Computed values

## (-111)-oriented monoclinic HfO$_{2}$ after surface hydroxylation (2.3 × 10¹⁴ terminal and 2.3 × 10¹⁴ bridging OH groups/cm²), N atom (in C8H19N2OW; bonded to C and W, and to Hf of the surface) of the adsorbed product of the step O-W(NtBu)2(NMe2)* + H2O → O-W(NtBu)2(OH)* + HNMe2 (earlier: W(NtBu)2(NMe2)2 binds at O-H and loses NMe2 as HNMe2), coverage = 0.76/nm2
r2SCAN ΔSCF on r2SCAN+rVV10 geometries results
remark: not checked against measurements; the product may have lower forms
core-level N 1s binding-energy shift (relative to N bonded to C and W in gaseous W(NtBu)2(NMe2)2): 0.18 eV
initial-state part of the N 1s shift (relative to N bonded to C and W in gaseous W(NtBu)2(NMe2)2): 1.11 eV
final-state (screening) part of the N 1s shift (relative to N bonded to C and W in gaseous W(NtBu)2(NMe2)2): -0.93 eV

## non-crystalline SiO$_{2}$ carrying 4.1 OH per nm² of surface, N atom (in a molecule with no bond to the surface; bonded to H and 2 C; accepting an H bond from O) of intact adsorbed HNEtMe, coverage = 0.69/nm2
r2SCAN ΔSCF on r2SCAN+rVV10 geometries results
remark: not checked against measurements; one small patch, and a learned potential made the glass; the surface is metastable, as it has a lower form; at best metastable, as a reacted form is lower
core-level N 1s binding-energy shift (relative to N bonded to H and 2 C in gaseous HNEtMe): 0.66 eV
initial-state part of the N 1s shift (relative to N bonded to H and 2 C in gaseous HNEtMe): 1.70 eV
final-state (screening) part of the N 1s shift (relative to N bonded to H and 2 C in gaseous HNEtMe): -1.04 eV

## (0001) face of beta-Si$_{3}$N$_{4}$ bearing 6.0 OH and 6.0 NH species per square nanometre, N atom (in C16H40N4Ta, which has no bond to the surface; bonded to H, 2 C and Ta; donating an H bond to O) of reacted Ta(NtBu)(NEt2)3 (turned into C16H40N4Ta (with H from the slab, with no bond to the surface)), coverage = 0.67/nm2
r2SCAN ΔSCF on r2SCAN+rVV10 geometries results
remark: not checked against measurements; the surface is metastable, as it has a lower form; other products may be lower
core-level N 1s binding-energy shift (relative to N bonded to 2 C and Ta in gaseous Ta(NtBu)(NEt2)3): 2.43 eV
initial-state part of the N 1s shift (relative to N bonded to 2 C and Ta in gaseous Ta(NtBu)(NEt2)3): 2.85 eV
final-state (screening) part of the N 1s shift (relative to N bonded to 2 C and Ta in gaseous Ta(NtBu)(NEt2)3): -0.42 eV

## Al$_{2}$O$_{3}$(0001) (α phase, clean surface), N atom (bonded to 2 H and C, and to Al of the surface) of intact adsorbed MeNH2, coverage = 0.73/nm2
HSE06 ΔSCF on r2SCAN+rVV10 geometries results
remark: not checked against measurements
core-level N 1s binding-energy shift (relative to N bonded to 2 H and C in gaseous MeNH2): 1.69 eV